{"formula": "MgZnO2", "sg": "Pmc21", "case": "Ca on Mg's site, an ordered alloy, with the pure elements as reservoirs", "xc": "HSE", "remark": "not checked against measurements", "formation energy (E_F = E_g/2) [eV]": 0.10, "most stable charge state with the Fermi level at midgap [e]": 0.00, "ΔE_f(q = 0) with the Fermi energy at the VBM [eV]": 0.10}
{"formula": "tetragonal ordered Ga0.5Al0.5Sb", "sg": "P-4m2", "case": "Na atom occupying an Al lattice site (Na_Al), ordered alloy, chemical potentials referenced to the elemental phases", "xc": "r²SCAN+rVV10 with HSE06 band edges", "remark": "not checked against measurements", "formation energy (E_F = E_g/2) [eV]": 1.80, "most stable charge state with the Fermi level at midgap [e]": -2}
{"formula": "zinc-blende AlP", "sg": "F-43m", "case": "Sc atom occupying an Al lattice site (Sc_Al), chemical potentials referenced to the elemental phases", "xc": "r²SCAN with HSE06 band edges", "remark": "not checked against measurements", "formation energy (E_F = E_g/2) [eV]": -0.31, "most stable charge state with the Fermi level at midgap [e]": 0.00}
{"formula": "InAl3P4", "sg": "P-43m", "case": "Bi on P's site, an ordered alloy, with the pure elements as reservoirs", "xc": "HSE", "remark": "not checked against measurements", "formation energy (E_F = E_g/2) [eV]": 1.91, "most stable charge state with the Fermi level at midgap [e]": 0.00, "ΔE_f(q = +1) with the Fermi energy at the VBM [eV]": 1.68, "ΔE_f(q = 0) with the Fermi energy at the VBM [eV]": 1.91}
{"formula": "cristobalite-like GeSe2", "sg": "I-42d", "case": "interstitial Mo, with the pure elements as reservoirs", "xc": "rev-vdW-DF2 with HSE06 band edges", "remark": "a lower state may be missing; not checked against measurements", "formation energy (E_F = E_g/2) [eV]": 1.25, "most stable charge state with the Fermi level at midgap [e]": 0.00}
{"formula": "triclinic ordered GeSe0.25S0.75", "sg": "P-1", "case": "Cu atom occupying a Ge lattice site (Cu_Ge), ordered alloy, 2i site coordinated by 2 S and 1 Se, average bond length 2.48 Å, elemental reservoirs", "xc": "HSE", "remark": "not checked against measurements", "formation energy (E_F = E_g/2) [eV]": -0.17, "most stable charge state with the Fermi level at midgap [e]": -1, "ΔE_f(q = 0) with the Fermi energy at the VBM [eV]": 0.54, "ΔE_f(q = -1) with the Fermi energy at the VBM [eV]": 0.65, "ΔE_f(q = -3) with the Fermi energy at the VBM [eV]": 3.91}
{"formula": "zinc-blende BP", "sg": "F-43m", "case": "interstitial K (K_i), chemical potentials referenced to the elemental phases", "xc": "rev-vdW-DF2 with HSE06 band edges", "remark": "a lower state may be missing; not converged with the cell's size; not checked against measurements", "formation energy (E_F = E_g/2) [eV]": 10.37, "most stable charge state with the Fermi level at midgap [e]": 1}
{"formula": "zinc-blende ZnS", "sg": "F-43m", "case": "Se atom occupying a S lattice site (Se_S), chemical potentials referenced to the elemental phases", "xc": "r²SCAN with HSE06 band edges", "remark": "not checked against measurements", "formation energy (E_F = E_g/2) [eV]": 0.34, "most stable charge state with the Fermi level at midgap [e]": 0.00}
{"formula": "cubic ordered Mg0.75Cd0.25Te", "sg": "P-43m", "case": "Si atom occupying a Mg lattice site (Si_Mg), ordered alloy, chemical potentials referenced to the elemental phases", "xc": "r²SCAN+rVV10 with HSE06 band edges", "remark": "not checked against measurements", "formation energy (E_F = E_g/2) [eV]": 3.56, "most stable charge state with the Fermi level at midgap [e]": 1}
{"formula": "InSb", "case": "interstitial Pd (Pd_i), chemical potentials referenced to the elemental phases", "xc": "rev-vdW-DF2 with HSE06 band edges", "remark": "an unsure finite-size correction; a lower state may be missing; not checked against measurements", "formation energy (E_F = E_g/2) [eV]": 0.47, "most stable charge state with the Fermi level at midgap [e]": 0.00}
{"formula": "cubic ordered Ga0.25Al0.75P", "sg": "P-43m", "case": "interstitial Ar (Ar_i), ordered alloy, chemical potentials referenced to the elemental phases", "xc": "rev-vdW-DF2 with HSE06 band edges", "remark": "a lower state may be missing; not checked against measurements", "formation energy (E_F = E_g/2) [eV]": 5.13, "most stable charge state with the Fermi level at midgap [e]": 0.00}
{"formula": "cubic ordered Ga0.75Al0.25P", "sg": "P-43m", "case": "Be atom occupying an Al lattice site (Be_Al), ordered alloy, chemical potentials referenced to the elemental phases", "xc": "HSE", "remark": "not checked against measurements", "formation energy (E_F = E_g/2) [eV]": 0.72, "most stable charge state with the Fermi level at midgap [e]": -1, "ΔE_f(q = -1) with the Fermi energy at the VBM [eV]": 1.86}